Computed values

compound; system; theory; remark; harmonic wavenumber [cm-1]
α-quartz SiO2(0001) with 9.7 geminal silanols per nm²; "band of the symmetric Si-C stretch of CH3 bonded to Si (mixed with the symmetric Si-O stretch of O bonded to two Si; one mode per cell) at the reacting site after the step O-H* + SiMe3(NMe2) → O-SiMe3* + HNMe2, 1.4 nm² cell"; rev-vdW-DF2; "such values missed their lab check in r2SCAN+rVV10; the product may have lower forms; less sure, as it couples to atoms that were held"; 580